formula & symmetry & system & theory & work function [eV] \\
\hline
(113) C1 Cr2 Pr1 Si2 surface & P4/mmm & - & r2SCAN & 4.02 \\
(10-1) B2 C4 O1 Th4 surface & C2/m & - & r2SCAN & 2.32 \\
(10-12) Ca1 Cu1 Sb1 surface & P6$_3$/mmc & - & r2SCAN & 3.46 \\
(001) B2 Fe5 Ge1 surface & I4/mcm & - & r²SCAN+rVV10 & 4.88 \\
(113) Al8 Co1 Zr2 surface & P4/mmm & spin polarization neglected & r2SCAN & 4.54 \\
(110) Mg1 Y1 Zn2 surface & Fm-3m & - & r2SCAN & 3.95 \\
(01-11) Co3 Fe2 Ge1 surface & P-3m1 & - & r2SCAN & 3.99 \\
(110) quaternary Heusler TiFeCoAl surface & - & spin polarization neglected & r²SCAN+rVV10 & 4.62 \\
(100) Au2 Si2 Y5 surface & Cmce & - & r2SCAN & 3.98 \\
(210) B2 OsSi surface & - & - & r2SCAN & 4.85 \\
(211) beta-Mn-type Mo$_3$Al$_2$C surface & - & - & r2SCAN & 4.08 \\
(11-20) Al1 Co3 Mn2 surface & P-3m1 & - & r2SCAN & 4.56 \\